{"formula": "NiPt8La3", "sg": "R-3m", "case": "lanthanum-site zirconium (ZrLa) (20-fold site), site fraction 1/12", "xc": "r²SCAN", "lattice constant a [Å]": 5.434, "lattice constant c [Å]": 26.40, "mean distance from the doped site to its 20 nearest neighbours [Å]": 3.391, "change in volume per atom [%]": -0.633}
{"formula": "Zn2Pd2Zr", "sg": "P4/mbm", "xc": "r²SCAN", "lattice constant a [Å]": 7.405, "lattice constant c [Å]": 2.862, "density [g/cm³]": 9.203, "mean distance to the nearest neighbour [Å]": 2.587, "shortest distance between two atoms [Å]": 2.481}
{"formula": "CoPdZnO4", "sg": "Imma", "case": "Al substituting for Zn, 1 in 4", "xc": "r²SCAN", "lattice constant a [Å]": 5.836, "lattice constant b [Å]": 6.005, "lattice constant c [Å]": 8.452, "mean distance from the doped site to its 4 nearest neighbours [Å]": 1.796, "change in volume per atom [%]": 1.134}
{"formula": "Ac2VAlO6", "sg": "Fm-3m", "xc": "r²SCAN", "lattice constant a [Å]": 7.826}